Simulation summary

According to HSE06, Ni5Al3 (Cmmm, orthorhombic) ((100)-plane biaxial strain: +1%) has a computed bandgap energy of 0.00 eV. At the r2SCAN level, Ti4WRu (P4/mmm, tetragonal) shows an average DOS within approximately ±0.2 eV of the Fermi level of 1.432 states/eV per atom, an orientationally averaged unscreened plasma frequency of 4.621 eV, an intraband plasma energy for polarisation parallel to the basal plane of 5.153 eV, a Drude ħω_p (c-axis component) of 3.311 eV, a ρ × λ (directional average) of 7.249 10⁻¹⁶ Ω m² and an in-plane ρλ product of 5.836 10⁻¹⁶ Ω m². According to r2SCAN, ZnAgCu (P3m1, trigonal) has a volume of 14.3 A^3/atom. At the HSE06 level, Ca2MgNSb (P4/mmm, tetragonal) shows a formation energy of -1.00 eV/atom. At the r2SCAN level, Zn5S4Se (Cm, monoclinic) shows a D_calc of 4.399 g/cc, a mean nearest-neighbour (NN) spacing of 2.343 Å, an a of 12.77 Å, a length of lattice vector b of 3.850 Å, a cell length c of 9.430 Å and a β (conventional cell) of 119.5 degrees. According to r2SCAN, MgTiCu4 (Cmmm, orthorhombic) has a D_calc of 6.806 g/cc, a mean nearest-neighbour (NN) spacing of 2.568 Å, an a of 4.412 Å, a length of lattice vector b of 8.152 Å, a cell length c of 4.428 Å and a mean Cu-site bond distance (CN = 10) of 2.615 Å. At the PBEsol level, Mg3CoMn6O16 (P3m1, trigonal) (remark: not the ground state) shows a volume of 10.0 A^3/atom. At the r²SCAN+rVV10 level, MgCdZnSe3 (P63mc) shows a computed direct gap Eg,dir of 1.621 eV.